Simulation summary

- monoclinic TaSi₅Ge₆ (C2, #5): DFT-PBEsol mean distance from the Ta site to its 4 nearest neighbours 2.517 Å